Computed values

- aqueous oxidation of the Si-H bond of Si(NH2)3-H (a cluster model of hydrogen-rich nitride or polysilazane) by HO2⁻, multistep oxidation in 1 M etchant with 3 extra explicit solvent waters: ωB97M-V/SMD//B3LYP-D4 (remark: this method missed its lab check; the change with temperature is unreliable; probably too high, as this functional overestimates saddles with a long O-O bond) Gibbs energy barrier at 80 °C (largest rise from the reactants or any minimum reached first) 80.1 kJ/mol, log10 of the Eyring rate per bond in s⁻¹ (80 °C, 1 mol/L of etchant) 1.0
- Zn-O cleavage step in wet etching of In, Ga, Zn or Sn oxide (e.g. IGZO or ITO) with aqueous HCl (cluster model Zn(OH)(H2O)2-OZn(OH)(H2O)2), with 3 extra waters treated explicitly, 1 mol L⁻¹ preassembled etchant, metal first coordinates the incoming group: ωB97M-V/SMD//B3LYP-D4 (remark: this method missed its lab check; the change with temperature is unreliable; the metal has fewer neighbors than in many solids, so may react far more easily than its film; the metal may hold too few waters; ωB97M-V's barriers on metals are below measured ones; forms with a further bridge, which can be much lower, were left out) Gibbs energy barrier at 80 °C (largest rise from the reactants or any minimum reached first) 44.3 kJ/mol, log10 of the Eyring rate per bond in s⁻¹ (80 °C, 1 mol/L of preassociated etchant) 6.3